First-principles data

We ran HSE06-D3(BJ)//r2SCAN+rVV10 with a ωB97M-V cluster correction on the reaction O-H* + SiMe2(OMe)2 → O-SiMe2(OMe)* + MeOH (first ligand exchange) on α-cristobalite SiO2(101) with a single-silanol density of 4.9 nm⁻² (1.63 nm² cell) (remark: r2SCAN+rVV10 missed its lab check on barriers; a higher saddle may lie on the way) and found that its energy barrier relative to the adsorbed reactants is 1.31 eV, its transition state energy ETS referenced to the non-interacting reactants is 0.32 eV and its ΔE‡_rev (adsorbed products → TS) is 1.52 eV. We ran r2SCAN on r2SCAN+rVV10 geometries on the reaction Si-O + CH3OH → Si-OCH3 + H-O of one molecule with one Si-O bond in hydrogen-free silicon oxycarbide glass with 9 atomic percent carbon (simulated as Si42C10O64) (at one 1.67 Å bond picked as typical, with the attacked Si bonded to 3 O and 1 C, and the leaving O to 2 Si at an angle of 131° to the bond) (remark: barely checked against measurements; the glass is a bond-switching model; other bonds change too; probably about 0.2 eV too low, to judge by coupled cluster on molecules; includes the molecule's move from another atom, where it may react more easily) and found that its barrier to reaction from the molecule's energetically most favourable state beside the bond is 2.49 eV. We ran r2SCAN+rVV10 on the reaction Ga(CH3)3(g) → Ga(CH3)2* + CH3* (dissociative adsorption; Ga(CH3)2 goes to the N atom and CH3 to the Ga atom) at two bonded surface atoms (bare Ga and bare N) on clean GaN:Si (10-10) (one Si on the closest like outermost-layer site not bonded to the site of interest) (1.32 nm² cell) (remark: this method missed its lab check on barriers; no saddle was found) and found that its forward barrier from the beginning of the reaction path is 0.00 eV. When the etch step (*N)SiF3 + HF(g) → *NH + SiF4(g) (HF breaking the last Si-N back bond; once the site has reacted with 2 HF; the site also has a dative bond) on β-Si3N4(0001) terminated with 6.0 NH2/nm² and 6.0 NH/nm² (1.50 nm² cell) is calculated with r2SCAN+rVV10 (remark: this method missed its lab check on barriers; a higher saddle may lie on the way; other bonds change too; the reference surface relaxed to a lower form; the saddle covers only a later part of the step), the activation barrier relative to the adsorbed state is 0.94 eV, the apparent activation barrier relative to the separated reactants is 0.09 eV and the overall activation barrier including product desorption (maximum energy increase from any state to a subsequent one) is 0.94 eV. When the etch step *In + *PH2 + HBr(g) → *In-Br + PH3(g) (HBr turning PH2 into PH3; once the site has reacted with 2 HBr) on InP(110) at zero adsorbate coverage (1.47 nm² cell) is calculated with rev-vdW-DF2//r2SCAN+rVV10 (remark: not checked against measurements; a lower path may exist; the reference surface relaxed to a lower form), the activation barrier relative to the adsorbed state is 0.15 eV, the apparent activation barrier relative to the separated reactants is -0.15 eV and the barrier for the reverse step, starting from the adsorbed products is 1.47 eV. When the etch step (*NH)(*O)SiF2 + HF(g) + H2O(g) → (*O)SiF3···*NH2 + H2O(g) (HF adding across the Si-N back bond, with H2O as the proton's relay; once the site has reacted with 1 HF) on amorphous Si2N2O surface with 1.7 NH2/nm², 3.4 OH/nm² and 3.4 NH/nm² (at the Si that starts bonded to F at 1.58, F at 1.60, O at 1.62 and N at 1.68 Å, 1.18 nm² cell) is calculated with HSE06-D3(BJ)//r2SCAN+rVV10 (remark: r2SCAN+rVV10 missed its lab check on barriers; a higher saddle may lie on the way; a lower path may exist; its edge-sharing tetrahedra may be unusually reactive; one patch of a glass that a learned potential made; one site of one small amorphous model; the surface is metastable, as it has a lower form), the activation barrier relative to the adsorbed reactants is 1.77 eV. We ran HSE06-D3(BJ)//r2SCAN+rVV10 on the etch step (*Si)3Si(CH3) + HF(g) → (*Si)2SiF(CH3) + *SiH (HF breaking the Si-Si back bond) on Si(111), with one H on each top Si atom (1.15 nm² cell) (remark: r2SCAN+rVV10 missed its lab check on barriers; a lower path may exist) and found that its activation barrier relative to the adsorbed reactants is 2.23 eV, its transition state energy ETS referenced to the free reactants is 2.07 eV and its ΔE‡_rev is 2.06 eV. When the etch step (*Ge)2(*GeH)GeH + N2O(g) → (*Ge)2GeH-O-*GeH + N2(g) (N2O inserting O into the Ge-Ge dimer bond) on Ge(100)(2×1) with two H atoms per dimer (one on each Ge) (1.28 nm² cell) is calculated with rev-vdW-DF2//r2SCAN+rVV10 (remark: r2SCAN+rVV10 missed its lab check on barriers; a lower path may exist), the activation barrier relative to the adsorbed reactants is 1.40 eV, the transition state energy ETS referenced to the free reactants is 1.26 eV, the ΔE‡_rev (adsorbed products → TS) is 4.01 eV and the overall Ea (max. rise from any state to a later one, incl. desorption) is 1.40 eV.